DFT results

According to LDA, AlTe in Fm-3m (remark: without LO-TO splitting) has a top optical phonon of 152 cm⁻¹.

At the PET-OMAD-S (machine-learned potential) level, AlGa2YAs4 in I-42m (remark: without LO-TO splitting) shows a top optical phonon of 335 cm⁻¹.